First-principles data

KTaO3 (Pm-3m), +2.4% uniaxial strain along [001], other dimensions held by r2SCAN => mean distance to the nearest neighbour 2.170 Å, shortest distance from Ta to its first shell of neighbours 1.995 Å, longest distance from Ta to its first shell of neighbours 2.043 Å
AgCd2InSe2S2 (Fmm2), on the lattice of NaCd2InSe2S2 by r2SCAN => mean distance to the nearest neighbour 2.572 Å, mean distance from the Ag site to its 4 nearest neighbours 2.668 Å
rhombohedral Al<sub>4</sub>InN<sub>2</sub>P<sub>3</sub> (R3m, No. 160), (10-10) in-plane biaxial strain of +3%, no out-of-plane cell relaxation by r2SCAN => mean distance to the nearest neighbour 2.130 Å, shortest distance from N to its first shell of neighbours 1.902 Å, longest distance from N to its first shell of neighbours 1.914 Å
rhombohedral B<sub>3</sub>Cr (R-3m, No. 166), lattice fixed to that of ReB<sub>3</sub> by r2SCAN => mean distance to the nearest neighbour 1.859 Å, mean distance from the Cr site to its 12 nearest neighbours 2.326 Å
hexagonal PbTe (P6<sub>3</sub>/mmc, No. 194), +1.6% [11-20] uniaxial strain, lateral dimensions fixed by HSE06 => mean distance to the nearest neighbour 3.293 Å, shortest distance from Te to its first shell of neighbours 3.293 Å, longest distance from Te to its first shell of neighbours 3.299 Å
tetragonal AuH<sub>4</sub>NS<sub>4</sub>W (I-4, No. 82), lattice fixed to that of AgH<sub>4</sub>WNS<sub>4</sub> by r2SCAN+D3(BJ) => mean distance to the nearest neighbour 1.705 Å, mean distance from the Au site to its 4 nearest neighbours 2.514 Å
Al5N2P3 (Imm2), on the lattice of Al5N2As3 by r2SCAN => mean distance to the nearest neighbour 2.099 Å, mean distance from the P site to its 4 nearest neighbours 2.376 Å
hexagonal BiFTe (P6<sub>3</sub>mc, No. 186), (0001) in-plane biaxial strain of +2%, no out-of-plane cell relaxation by r2SCAN => mean distance to the nearest neighbour 2.724 Å, shortest distance from Bi to its first shell of neighbours 2.575 Å, longest distance from Bi to its first shell of neighbours 2.575 Å
MgZnTe2 (Pmc21), +2.4% biaxial strain in the (100) plane, other dimensions held by r2SCAN => mean distance to the nearest neighbour 2.728 Å, shortest distance from Mg to its first shell of neighbours 2.817 Å, longest distance from Mg to its first shell of neighbours 2.860 Å
tetragonal AgGaSe<sub>2</sub> (P-4m2, No. 115), lattice fixed to that of AgAlSe<sub>2</sub> by HSE06 => mean distance to the nearest neighbour 2.483 Å, mean distance from the Ga site to its 4 nearest neighbours 2.431 Å
As4Se3Te3 (Cm), -3% biaxial strain in the (100) plane, other dimensions held by r2SCAN+D3(BJ) => mean distance to the nearest neighbour 2.680 Å, shortest distance from Se to its first shell of neighbours 2.524 Å, longest distance from Se to its first shell of neighbours 2.874 Å
cubic ordered Y<sub>3</sub>Al<sub>0.5</sub>Ga<sub>0.5</sub>N (Fm-3m, No. 225), sheared by +2.25% between the [110] and [001] axes by r2SCAN => mean distance to the nearest neighbour 2.568 Å, shortest distance from Ga to its first shell of neighbours 3.334 Å, longest distance from Ga to its first shell of neighbours 3.388 Å